Relaxed structures from a DFT study of Cu on Ga's site at the perfect screw dislocation in GaAs (F-43m)

They can include metastable forms and reference structures, such as a clean host or a free molecule. Learned potentials proposed many of the starting structures, and made any amorphous part.

The host after the guest has left (288 As and 288 Ga atoms), relaxed in r2SCAN:
576
Lattice="21.2493 -19.6576 2.0034 20.655 19.6576 -2.0062 0 0 16.0337" pbc="T T T"
Ga 30.108 10.243 -0.982
As 27.773 9.487 -0.762
Ga 13.839 6.894 -0.668
As 13.841 9.349 -0.724
As 25.461 6.187 -0.587
Ga 16.156 10.181 -0.587
Ga 23.125 10.264 -0.575
Ga 25.431 13.563 -0.601
As 18.512 6.122 -0.508
Ga 20.82 6.967 -0.499
As 20.814 9.421 -0.531
As 16.152 12.635 -0.539
As 23.119 12.719 -0.507
Ga 18.46 13.478 -0.46
Ga 18.536 3.671 -0.369
As 18.433 15.931 -0.302
Ga 20.732 16.786 -0.283
Ga 40.74 0.4 0.04
As 20.647 19.234 -0.003
Ga 5.789 0.486 0.117
As 25.708 -3.636 0.368
Ga 14.122 -2.954 0.376
Ga 28.024 -2.777 0.44
As 5.689 2.926 0.386
Ga 35.991 3.606 0.429
As 33.681 2.727 0.575
Ga 8.004 3.699 0.62
As 11.854 -3.879 0.688
As 8.012 6.165 0.734
As 30.407 -6.955 0.842
Ga 11.814 -6.294 0.767
Ga 31.292 6.964 0.885
As 10.339 9.405 0.987
As 31.293 9.42 0.972
As 9.462 -6.962 1.113
Ga 10.332 6.944 1.064
Ga 32.723 -6.174 1.209
Ga 28.902 3.842 1.245
As 28.939 6.268 1.196
Ga 12.662 10.197 1.232
As 32.704 -3.708 1.275
As 12.726 2.784 1.326
Ga 26.609 10.303 1.279
As 15.022 6.085 1.373
Ga 24.296 7.002 1.428
As 17.329 9.378 1.43
As 24.297 9.458 1.411
As 26.615 12.757 1.359
Ga 7.042 -2.765 1.526
As 26.629 2.946 1.54
Ga 15.03 3.629 1.515
As 21.986 6.162 1.514
Ga 17.334 6.923 1.473
Ga 19.64 10.218 1.474
As 19.63 12.672 1.532
Ga 14.974 13.461 1.45
Ga 21.937 13.516 1.523
As 4.742 -3.637 1.583
Ga 35.026 -2.93 1.602
Ga 22.005 3.709 1.642
As 10.711 -0.567 1.655
As 19.706 2.852 1.67
As 21.902 15.967 1.685
Ga 26.638 0.499 1.81
As 24.371 -0.383 1.943
Ga 12.945 0.369 1.911
As 17.485 -0.456 2.019
As 34.897 -0.49 1.955
Ga 2.273 0.439 2.017
Ga 19.769 0.405 1.964
Ga 37.215 0.358 2.032
As 6.961 -0.331 2.096
As 20.013 -16.806 2.297
Ga 22.314 -15.952 2.309
As 22.203 -3.684 2.279
Ga 17.567 -2.906 2.269
Ga 24.507 -2.828 2.31
As 22.287 -13.498 2.444
As 19.928 -6.985 2.437
Ga 22.24 -6.14 2.441
As 15.267 -3.752 2.398
As 37.172 2.806 2.386
Ga 4.534 3.733 2.408
Ga 17.632 -12.743 2.489
Ga 24.598 -12.661 2.516
As 17.625 -10.283 2.538
As 24.594 -10.203 2.545
Ga 19.939 -9.442 2.489
Ga 15.281 -6.205 2.535
As 15.315 -13.584 2.582
As 26.906 -6.906 2.602
As 29.233 -3.632 2.584
Ga 10.613 -2.911 2.608
Ga 26.907 -9.361 2.677
As 9.177 3.013 2.72
Ga 32.507 3.628 2.699
Ga 12.97 -9.472 2.753
As 12.97 -7.024 2.769
Ga 29.234 -6.099 2.78
As 32.474 6.095 2.813
Ga 30.115 10.255 3.03
Ga 9.078 0.609 3.066
As 11.526 6.107 3.134
As 33.904 -7.001 3.244
Ga 8.291 -6.094 3.184
As 30.12 3.029 3.173
Ga 11.525 3.641 3.227
Ga 27.765 7.05 3.237
Ga 31.518 -2.886 3.256
Ga 13.845 6.911 3.332
As 13.841 9.369 3.265
As 27.779 9.494 3.253
As 8.317 -3.625 3.36
As 25.461 6.205 3.43
Ga 16.156 10.193 3.415
Ga 23.121 10.256 3.434
Ga 25.427 13.552 3.408
Ga 29.874 0.672 3.462
Ga 25.459 3.755 3.542
As 18.503 6.113 3.5
Ga 20.813 6.961 3.512
As 20.809 9.415 3.477
As 16.149 12.648 3.458
As 23.115 12.71 3.499
Ga 18.458 13.485 3.542
As 36.196 -3.743 3.607
Ga 3.546 -2.833 3.649
As 16.216 2.808 3.578
Ga 18.524 3.659 3.639
Ga 38.5 -2.903 3.718
As 23.168 2.895 3.667
As 18.428 15.939 3.695
Ga 20.727 16.79 3.722
As 27.749 -0.374 3.884
Ga 23.233 0.445 3.923
As 38.407 -0.455 4.004
As 3.39 -0.394 3.994
As 20.956 -0.422 3.975
Ga 16.253 0.371 3.962
Ga 40.711 0.398 4.03
As 20.642 19.239 3.998
As 13.929 -0.483 4.064
Ga 33.756 0.319 4.068
Ga 5.656 0.441 4.074
As 23.48 -16.769 4.292
Ga 18.826 -16.001 4.33
As 18.738 -3.728 4.286
Ga 21.037 -2.872 4.253
As 31.564 -0.671 4.262
Ga 18.764 -6.182 4.435
As 25.689 -3.641 4.385
Ga 14.077 -2.926 4.384
As 5.711 2.909 4.394
Ga 35.984 3.617 4.449
As 18.803 -13.544 4.472
As 25.765 -13.47 4.527
Ga 21.115 -12.698 4.456
As 21.107 -10.241 4.496
Ga 23.422 -9.4 4.533
As 16.455 -7.023 4.523
As 23.413 -6.942 4.473
Ga 28.009 -2.816 4.475
Ga 14.15 -12.768 4.631
Ga 16.46 -9.479 4.559
Ga 25.729 -6.101 4.566
As 33.674 2.761 4.609
Ga 28.078 -12.647 4.698
As 14.146 -10.314 4.705
As 28.082 -10.192 4.704
As 11.744 -3.661 4.675
Ga 7.999 3.835 4.678
Ga 11.761 -6.144 4.769
As 7.991 6.256 4.754
Ga 30.41 -9.408 4.937
As 30.42 -6.949 4.851
Ga 31.298 6.938 4.889
As 10.345 9.413 4.991
As 31.292 9.399 4.973
As 9.453 -6.941 5.131
Ga 10.337 6.957 5.067
Ga 32.748 -6.195 5.241
Ga 28.903 3.783 5.246
As 28.951 6.219 5.194
Ga 12.675 10.178 5.241
As 32.735 -3.752 5.308
Ga 26.604 10.288 5.296
As 12.72 2.733 5.364
As 15.014 6.069 5.375
Ga 24.29 7.003 5.446
As 17.325 9.374 5.431
As 24.29 9.456 5.425
As 26.601 12.741 5.375
Ga 7.061 -2.808 5.5
Ga 15.028 3.606 5.531
As 21.983 6.159 5.524
Ga 17.327 6.917 5.48
Ga 19.637 10.219 5.48
As 19.632 12.675 5.534
Ga 14.987 13.456 5.461
Ga 21.942 13.521 5.528
As 4.748 -3.653 5.586
Ga 35.033 -2.927 5.63
As 26.62 2.934 5.554
Ga 9.04 0.557 5.67
As 19.702 2.851 5.675
Ga 22 3.707 5.654
As 21.913 15.976 5.684
Ga 19.777 0.402 5.928
Ga 26.626 0.494 5.865
As 17.496 -0.463 5.959
As 34.97 -0.485 6.021
As 6.834 -0.388 6.024
As 24.363 -0.388 5.974
Ga 2.279 0.441 6.049
Ga 12.844 0.328 6.127
Ga 37.256 0.359 6.066
As 19.999 -16.81 6.303
Ga 22.304 -15.961 6.313
As 22.202 -3.685 6.297
Ga 17.56 -2.91 6.261
Ga 24.506 -2.832 6.333
As 22.287 -13.504 6.45
As 15.261 -3.762 6.378
As 37.174 2.806 6.4
Ga 4.531 3.73 6.387
Ga 17.628 -12.74 6.5
Ga 24.6 -12.66 6.525
Ga 19.937 -9.441 6.501
As 19.927 -6.984 6.452
Ga 15.279 -6.215 6.528
Ga 22.238 -6.141 6.454
As 15.313 -13.579 6.604
As 17.623 -10.282 6.552
As 24.595 -10.204 6.552
As 26.919 -6.915 6.609
As 29.265 -3.629 6.597
Ga 12.965 -9.482 6.725
Ga 26.916 -9.377 6.681
As 12.961 -7.028 6.714
As 9.171 2.87 6.651
Ga 32.508 3.633 6.728
Ga 29.248 -6.097 6.789
Ga 10.608 -3.016 6.822
As 32.473 6.099 6.835
Ga 30.108 10.227 7.037
As 10.692 -0.591 7.08
As 11.51 6.101 7.136
Ga 8.268 -6.107 7.206
As 30.139 2.97 7.174
Ga 11.48 3.64 7.2
Ga 27.775 7.002 7.248
As 33.929 -7.034 7.259
Ga 31.568 -2.852 7.28
Ga 13.842 6.886 7.336
As 13.847 9.337 7.269
As 27.779 9.454 7.257
As 8.271 -3.651 7.401
As 25.459 6.19 7.44
Ga 16.157 10.178 7.422
Ga 23.121 10.265 7.445
Ga 25.426 13.568 7.418
As 18.509 6.123 7.508
Ga 20.816 6.968 7.521
As 20.809 9.422 7.485
As 16.159 12.632 7.463
As 23.114 12.721 7.51
Ga 18.465 13.477 7.55
As 36.219 -3.749 7.619
Ga 3.559 -2.82 7.648
Ga 29.989 0.603 7.569
As 16.239 2.813 7.594
Ga 18.536 3.672 7.649
Ga 25.459 3.741 7.57
Ga 38.517 -2.907 7.728
As 23.162 2.889 7.678
As 18.445 15.93 7.7
Ga 20.742 16.787 7.726
As 27.808 -0.382 7.887
Ga 23.191 0.439 7.939
As 14.183 -0.507 8.047
As 38.45 -0.458 8.017
As 3.488 -0.378 8.003
As 20.906 -0.422 7.984
Ga 16.422 0.378 7.958
Ga 40.729 0.402 8.034
As 20.664 19.237 7.984
Ga 33.776 0.302 8.099
Ga 5.791 0.485 8.127
As 23.474 -16.767 8.299
Ga 18.824 -15.998 8.341
As 18.717 -3.723 8.292
Ga 21.017 -2.87 8.26
Ga 18.75 -6.178 8.443
As 25.703 -3.646 8.398
Ga 14.12 -2.957 8.392
As 5.689 2.924 8.4
As 18.804 -13.542 8.48
As 25.766 -13.473 8.537
Ga 21.116 -12.699 8.461
As 21.11 -10.242 8.502
Ga 23.424 -9.401 8.541
As 16.439 -7.016 8.533
As 23.418 -6.944 8.48
Ga 28.027 -2.823 8.481
As 31.632 -0.74 8.525
Ga 35.977 3.612 8.461
Ga 14.141 -12.746 8.648
Ga 16.449 -9.472 8.569
Ga 25.736 -6.107 8.57
As 33.668 2.749 8.637
Ga 8.004 3.695 8.634
Ga 28.073 -12.633 8.741
As 14.128 -10.284 8.714
As 28.081 -10.185 8.729
As 11.852 -3.885 8.705
As 8.01 6.159 8.748
Ga 11.811 -6.301 8.784
Ga 30.414 -9.416 8.948
As 30.431 -6.958 8.861
Ga 31.293 6.933 8.909
As 10.343 9.391 9.002
As 31.289 9.396 8.988
As 9.46 -6.974 9.13
Ga 10.331 6.934 9.079
Ga 32.771 -6.238 9.248
As 28.959 6.173 9.207
Ga 12.683 10.133 9.247
As 32.78 -3.804 9.316
As 12.725 2.783 9.342
Ga 28.935 3.718 9.297
Ga 26.609 10.298 9.288
As 15.018 6.086 9.388
As 17.325 9.377 9.444
As 24.295 9.457 9.431
As 26.613 12.754 9.371
Ga 7.039 -2.765 9.543
Ga 15.029 3.63 9.531
As 21.984 6.16 9.533
Ga 17.331 6.922 9.489
Ga 24.294 7 9.457
Ga 19.636 10.219 9.492
As 19.627 12.673 9.548
Ga 14.999 13.431 9.468
Ga 21.934 13.519 9.54
As 4.738 -3.633 9.6
Ga 35.062 -2.944 9.646
As 26.63 2.911 9.567
As 10.71 -0.568 9.672
As 19.706 2.852 9.689
Ga 22.008 3.707 9.671
As 21.901 15.971 9.702
Ga 12.944 0.368 9.927
Ga 26.635 0.465 9.852
As 17.485 -0.456 10.032
As 35.053 -0.486 10.014
As 24.36 -0.396 9.963
Ga 2.285 0.441 10.018
Ga 19.77 0.404 9.975
As 6.958 -0.331 10.111
Ga 37.323 0.37 10.073
As 20.008 -16.806 10.309
Ga 22.31 -15.952 10.322
As 22.193 -3.691 10.296
Ga 17.564 -2.907 10.284
Ga 24.494 -2.839 10.333
As 15.264 -3.756 10.414
As 37.19 2.816 10.406
Ga 4.535 3.732 10.421
As 22.286 -13.498 10.458
Ga 17.628 -12.742 10.508
Ga 24.598 -12.662 10.531
Ga 19.935 -9.445 10.505
As 19.923 -6.988 10.453
Ga 22.233 -6.146 10.456
As 15.312 -13.581 10.609
As 17.621 -10.284 10.556
As 24.597 -10.204 10.56
As 26.92 -6.906 10.62
Ga 15.277 -6.21 10.551
As 29.292 -3.63 10.618
Ga 10.611 -2.913 10.624
Ga 26.911 -9.362 10.692
As 9.175 3.011 10.736
Ga 12.965 -9.485 10.77
As 12.966 -7.034 10.785
Ga 29.258 -6.1 10.796
Ga 32.462 3.609 10.759
As 32.467 6.083 10.85
Ga 30.114 10.251 11.04
Ga 9.075 0.607 11.083
Ga 8.289 -6.096 11.198
Ga 11.523 3.637 11.244
As 11.525 6.102 11.153
Ga 27.772 7.031 11.23
As 33.951 -7.09 11.255
Ga 31.634 -2.967 11.312
As 30.122 2.901 11.253
As 13.845 9.35 11.301
As 27.781 9.479 11.25
As 8.314 -3.627 11.375
As 25.47 6.184 11.445
Ga 13.848 6.898 11.359
Ga 16.159 10.18 11.438
Ga 25.424 13.554 11.42
As 18.501 6.114 11.517
Ga 20.811 6.961 11.53
As 20.806 9.416 11.494
Ga 23.118 10.259 11.451
As 16.157 12.633 11.485
As 23.112 12.713 11.516
As 36.251 -3.774 11.621
As 16.213 2.811 11.597
Ga 25.493 3.727 11.595
Ga 18.463 13.479 11.567
Ga 38.543 -2.913 11.735
Ga 3.544 -2.829 11.666
As 23.183 2.891 11.689
Ga 18.523 3.659 11.657
As 18.439 15.932 11.725
Ga 20.735 16.791 11.746
As 27.715 -0.453 11.884
Ga 23.222 0.441 11.942
As 38.522 -0.462 12.01
As 3.386 -0.39 12.008
As 20.948 -0.426 11.988
Ga 16.255 0.373 11.978
Ga 40.793 0.403 12.04
As 20.661 19.239 12.034
As 13.93 -0.483 12.08
Ga 5.653 0.442 12.091
Ga 33.973 0.363 12.084
As 23.482 -16.768 12.303
Ga 18.837 -15.992 12.348
As 18.732 -3.73 12.302
Ga 21.029 -2.875 12.269
As 31.78 -0.668 12.333
As 25.669 -3.671 12.402
Ga 14.076 -2.926 12.4
Ga 29.762 0.726 12.361
As 5.71 2.909 12.41
As 18.809 -13.538 12.489
As 25.763 -13.472 12.542
Ga 21.118 -12.697 12.472
As 21.105 -10.243 12.511
Ga 23.418 -9.408 12.547
As 16.451 -7.025 12.54
As 23.402 -6.954 12.487
Ga 18.76 -6.184 12.451
Ga 27.981 -2.857 12.466
Ga 36.009 3.636 12.471
Ga 16.456 -9.48 12.576
Ga 25.715 -6.123 12.577
As 33.706 2.784 12.645
Ga 14.14 -12.772 12.657
Ga 28.077 -12.654 12.713
As 14.143 -10.317 12.725
As 28.08 -10.203 12.72
As 11.743 -3.661 12.69
Ga 7.998 3.833 12.694
Ga 11.76 -6.145 12.783
As 7.989 6.254 12.772
As 30.424 -6.976 12.868
Ga 31.291 6.966 12.904
Ga 30.409 -9.429 12.952
As 10.343 9.408 13.012
As 31.295 9.421 12.99
As 9.452 -6.944 13.144
Ga 10.335 6.952 13.086
Ga 32.782 -6.324 13.232
As 28.941 6.274 13.21
As 32.824 -3.914 13.296
Ga 28.975 3.851 13.287
Ga 12.674 10.165 13.278
Ga 26.605 10.288 13.296
As 12.718 2.733 13.383
As 15.013 6.069 13.405
As 24.292 9.454 13.435
As 26.602 12.741 13.382
Ga 7.059 -2.807 13.517
As 21.986 6.157 13.537
Ga 17.327 6.915 13.501
Ga 24.296 7 13.454
As 17.326 9.372 13.456
Ga 19.638 10.218 13.501
Ga 14.987 13.439 13.485
Ga 21.942 13.521 13.549
As 4.745 -3.651 13.602
Ga 35.086 -2.971 13.63
As 26.688 2.89 13.577
Ga 15.026 3.606 13.553
As 19.632 12.673 13.559
Ga 9.036 0.557 13.689
As 19.704 2.851 13.691
Ga 22.004 3.703 13.669
As 21.913 15.976 13.711
Ga 19.777 0.402 13.945
Ga 26.603 0.408 13.877
As 17.496 -0.461 13.976
As 35.176 -0.515 13.982
As 6.828 -0.387 14.043
As 24.322 -0.398 14
Ga 12.845 0.329 14.144
Ga 2.292 0.442 14.077
Ga 37.412 0.37 14.057
As 20.019 -16.806 14.315
Ga 22.317 -15.956 14.329
As 22.193 -3.692 14.312
Ga 17.56 -2.908 14.278
Ga 24.492 -2.836 14.347
As 15.262 -3.758 14.394
As 37.209 2.809 14.408
Ga 4.534 3.732 14.406
As 22.292 -13.501 14.466
Ga 17.638 -12.731 14.517
Ga 24.601 -12.662 14.542
Ga 19.939 -9.439 14.517
As 19.924 -6.985 14.468
Ga 15.281 -6.21 14.545
Ga 22.234 -6.145 14.469
As 15.326 -13.564 14.624
As 17.626 -10.275 14.569
As 24.591 -10.209 14.568
As 26.901 -6.935 14.62
As 29.229 -3.674 14.6
Ga 12.968 -9.47 14.742
Ga 26.91 -9.391 14.697
As 12.964 -7.018 14.73
As 9.169 2.87 14.669
Ga 29.226 -6.131 14.798
Ga 10.609 -3.014 14.837
Ga 29.777 0.774 14.822
Ga 32.51 3.697 14.756
As 32.485 6.149 14.847
As 31.764 -0.653 14.877
As 10.692 -0.59 15.096
Ga 8.269 -6.105 15.218
Ga 31.574 -3.064 15.177
Ga 11.479 3.641 15.219
As 11.509 6.102 15.157
As 33.926 -7.049 15.301
As 30.157 3.111 15.284
Ga 27.76 7.047 15.253
As 8.272 -3.649 15.415
Ga 25.478 3.73 15.546
As 36.222 -3.767 15.647
As 16.24 2.812 15.612
Ga 3.559 -2.821 15.671
As 23.171 2.891 15.69
Ga 38.518 -2.911 15.754
As 27.871 -0.339 15.929
Ga 33.847 0.297 15.914
As 3.487 -0.379 16.035
As 20.899 -0.421 16.007
Ga 16.424 0.378 15.977
Ga 23.178 0.442 15.961
As 14.184 -0.505 16.065
As 38.464 -0.464 16.064
As 23.479 -16.765 16.319
As 18.72 -3.72 16.31
Ga 21.019 -2.869 16.277
Ga 18.85 -15.987 16.356
As 18.815 -13.535 16.496
Ga 21.125 -12.693 16.479
As 21.113 -10.237 16.519
As 23.418 -6.94 16.496
Ga 18.755 -6.174 16.461
As 25.767 -13.471 16.555
Ga 16.457 -9.462 16.587
Ga 23.427 -9.397 16.558
As 16.444 -7.007 16.551
Ga 25.735 -6.099 16.582
Ga 14.154 -12.721 16.661
As 14.137 -10.264 16.731
As 28.078 -10.185 16.747
Ga 28.074 -12.633 16.759
Ga 30.411 -9.415 16.966
